Simulation summary

formula	space group	case	measured	functional	remark	result
CdLi$_2$SiSe$_2$Te$_2$	C2, #5	-	-	DFT (r2SCAN)	-	E$_f$ -0.79 eV per atom
Mg2PtSn	P4/mmm	-	-	DFT (PBEsol)	-	out-of-plane (c-axis) ρλ product 11.91 10⁻¹⁶ Ω m²
Ti3Cd2	R-3m	-	-	DFT (PBEsol)	without LO-TO splitting	maximum zone-center phonon frequency (no LO-TO splitting) 214 cm⁻¹
In2GaAl2As5	I-4m2	-	-	PET-OMAD-S (machine-learned potential)	-	bulk modulus B 61 GPa
ordered Sn$_{0.2}$Ge$_{0.8}$Se$_{0.4}$Te$_{0.6}$	Cm, #8	-	-	DFT (PBEsol)	-	Hill-averaged shear modulus G$_H$ 29.01 GPa; Young's modulus (Voigt–Reuss–Hill average) 71.07 GPa; ν$_{VRH}$ 0.225; polycrystalline longitudinal elastic wave velocity v$_l$ 3.627 km/s; isotropic aggregate V$_S$ 2.161 km/s
CdZn3O4	R3m	-0.8% biaxial strain in the (11-20) plane	-	DFT (PBEsol)	without LO-TO splitting	maximum zone-center phonon frequency (no LO-TO splitting) 571 cm⁻¹
magnesium oxide	I4/m, #87	-	MgO (cubic, Fm-3m): static permittivity = 9.65 (298 K)	r²SCAN+D3(BJ)	-	static relative permittivity 4.8
ordered InP$_{0.5}$Sb$_{0.5}$	C2/m, #12	-	-	DFT (r2SCAN)	-	mean atomic volume 24.4 Å³ per atom
K2HfTeO6	Fm-3m	+2.4% uniaxial strain along [001], other dimensions held	-	SevenNet-l3i5 (machine-learned potential)	-	E$_{strain}$ 7.170 meV/atom; tension-positive uniaxial stress 6.881 GPa
Ga$_2$In$_5$As$_7$	R3m, #160	with the lattice vectors of In$_5$Ga$_2$P$_7$	-	hybrid DFT (HSE06)	-	calculated band gap 0.96 eV
GaIn$_3$N$_3$Sb	Cm, #8	-	-	hybrid DFT (HSE06)	-	calculated band gap 0.00 eV
AuSr$_2$Sb	R-3m, #166	with the lattice vectors of Sr$_2$AuAs	-	TPSS	-	density of electronic states g(E) within roughly 0.2 eV on either side of the Fermi level 0.325 states/eV per atom; average Fermi velocity 2.114 10⁵ m/s
AgPN$_2$	I-42d, #122	-	-	DFT (PBEsol)	-	harmonic average of the effective mass of holes over crystal directions 1.291 m_0; Hill-averaged shear modulus G$_H$ 83.04 GPa; Young's modulus (Voigt–Reuss–Hill average) 218.7 GPa; single-crystal elastic constant C11 298.4 GPa; single-crystal elastic constant C12 130.0 GPa
PbHf$_3$O$_8$	Immm, #71	(001) plane strained biaxially by -3%	-	DFT (PBEsol)	without LO-TO splitting	maximum zone-center phonon frequency (no LO-TO splitting) 825 cm⁻¹
Sr$_2$LiNTe	P4/mmm, #123	with the lattice vectors of LiCa$_2$NTe	-	DFT (PBEsol)	-	density of electronic states g(E) within roughly 0.2 eV on either side of the Fermi level 0.177 states/eV per atom
Pb$_3$Ca$_2$BaS$_6$	C2/m, #12	-	-	r²SCAN+rVV10+SOC	-	E$_f$ -1.53 eV per atom
PdNb$_2$	Fmmm, #69	(100) plane strained biaxially by -1%	-	rev-vdW-DF2	-	mean atomic volume 16.7 Å³ per atom
NiRh$_2$ZnC	P4/mmm, #123	-	-	DFT (PBEsol)	-	density of electronic states g(E) within roughly 0.2 eV on either side of the Fermi level 0.261 states/eV per atom; Hill-averaged shear modulus G$_H$ 100.2 GPa; Young's modulus (Voigt–Reuss–Hill average) 263.8 GPa; single-crystal elastic constant C11 452.9 GPa; single-crystal elastic constant C12 152.3 GPa; single-crystal elastic constant C13 139.8 GPa
Pt3Al	Pm-3m	+1.6% biaxial strain in the (110) plane, other dimensions held	-	HISS+SOC	-	lowest zone-center optical phonon frequency (negative if imaginary) 103.8 cm⁻¹
ordered Mg$_{0.75}$Hg$_{0.25}$Te	P-43m, #215	pressure: 4 GPa	-	DFT (r2SCAN)	-	calculated minimum vertical band gap 1.693 eV
InBa$_5$	P4/mmm, #123	-	-	DFT (r2SCAN)	-	a 4.346 angstrom; lattice parameter c 18.22 angstrom; mass per unit volume 3.867 g cm⁻³; average distance from each atom to its closest neighbor 4.003 angstrom; minimum first-shell distance around Ba 3.661 angstrom; longest Ba–neighbour distance in the first coordination sphere 4.765 angstrom
AlRuSr$_2$O$_6$	Fm-3m, #225	-	-	DFT (r2SCAN)	not the ground state	mean atomic volume 11.4 Å³ per atom
Mn$_3$Ti$_2$Y	P4/mmm, #123	with the lattice vectors of YTi$_2$Ru$_3$	-	mBEEF	doubtful	magnetic moment 1.08 Bohr magnetons per atom
Mo$_4$Ti$_3$	R-3m, #166	-	-	DFT (PBEsol)	-	density of electronic states g(E) within roughly 0.2 eV on either side of the Fermi level 1.204 states/eV per atom; Hill-averaged shear modulus G$_H$ 47.01 GPa; Young's modulus (Voigt–Reuss–Hill average) 130.3 GPa; single-crystal elastic constant C11 247.1 GPa; single-crystal elastic constant C12 172.0 GPa; single-crystal elastic constant C13 145.0 GPa
indium niobate	F-43m, #216	-	-	r²SCAN+D3(BJ)-ATM	-	average electronic part of the relative permittivity 2.297; zero-frequency electronic refractive index (directional average) 1.516; signed birefringence (n$_ε$ − n$_ω$) 0.000
AuMg$_3$Ca$_2$	R-3m, #166	-	-	DFT (r2SCAN)	-	mass per unit volume 3.869 g cm⁻³; average distance from each atom to its closest neighbor 3.132 angstrom; a 5.991 angstrom; lattice parameter c 14.50 angstrom; ⟨d⟩ from the Au site to its 6 NNs 2.972 angstrom
AlLi$_2$BSe$_4$	I-4, #82	-	-	DFT (LDA)	-	calculated minimum vertical band gap 2.340 eV
AlB$_4$N$_5$	I-4m2, #119	pressure: 2.5 GPa	-	DFT (r2SCAN)	-	mean atomic volume 6.6 Å³ per atom
Al$_3$ZnY$_4$	P4/mmm, #123	-	-	PET-OMat-S (machine-learned potential)	-	lowest zone-center optical phonon frequency (negative if imaginary) 58.10 cm⁻¹
ordered HgS$_{0.25}$Te$_{0.75}$	P3m1, #156	-	-	DFT (PBEsol)	-	bulk modulus B 44 GPa
GaCu$_2$Rh	P4/mmm, #123	+1% [110] uniaxial strain	-	DFT (LDA)	-	density of electronic states g(E) within roughly 0.2 eV on either side of the Fermi level 0.225 states/eV per atom; average Fermi velocity 6.720 10⁵ m/s; E$_{strain}$ 0.982 meV/atom; tension-positive uniaxial stress 2.533 GPa
TiSrBaTe$_4$	P2$_1$/m, #11	-	-	DFT (r2SCAN)	-	E$_f$ -1.49 eV per atom